Computed values

Task: estimate the r2SCAN on r2SCAN+rVV10 geometries result for a surface O atom (bonded to Ge, and to Si of the adsorbate; level with the adsorbate-free surface's top heavy atom) beside the adsorbed product of the step O-H* + SiMe3(NMe2) → O-SiMe3* + HNMe2 on Ge(100)-2×1 surface saturated with H–Ge–Ge–OH dimers, all oriented the same way within a row (coverage = 0.78/nm2) (remark: the product may have lower forms).
Answer: ground-state Bader charge of O -1.45 e and Bader charge of O with the core hole (hole charge included) -0.87 e

Task: estimate the r²SCAN result for a Ga atom (bonded to 4 O at 1.82 to 1.98 Å) in amorphous InGaZnO4 of low density (4.75 g/cm³) (defect-free, quenched sample 2) (remark: such values missed their lab check; a learned potential made the glass).
Answer: C_Q (e²qQ/h) of ⁷¹Ga 26.9 MHz and EFG asymmetry parameter η 0.25